{"compound": "gaseous Mo(tBu)Cl5⁺", "system": "doublet, rearranged, cation of: (tert-butyl)pentachloromolybdenum", "method": "ωB97X-D3(BJ)", "shortest Mo-Cl distance [Å]": 2.186}
{"compound": "gaseous MoCl4(OMe)⁺", "system": "singlet, cation of: tetrachloro(methoxo)molybdenum", "method": "ωB97X-D3(BJ)", "shortest Mo-Cl distance (center to ligand) [Å]": 2.180, "longest Mo-Cl distance (center to ligand) [Å]": 2.232, "Mo-O distance [Å]": 1.771, "smallest Cl-Mo-Cl angle [degrees]": 85, "largest Cl-Mo-Cl angle [degrees]": 123, "smallest Cl-Mo-O angle [degrees]": 84}